Simulation summary

According to r²SCAN, CaSn3F12 [C2/m, no. 12] has a formation enthalpy of -2.94 eV per atom.